crystal, space group, system, functional, remark, pair binding energy (negative = bound) [eV]
intermetallic WAu9Sn2, "P1, triclinic", middle pair, DFT-r2SCAN, doubtful: the reference from which the result counts may be unsound, -0.158
Y2NiPd7P4 (yttrium nickel palladium phosphide), "P-1, triclinic", dopants close together, DFT-HSE06, doubtful: it includes the strain energy of another functional's geometry, -0.047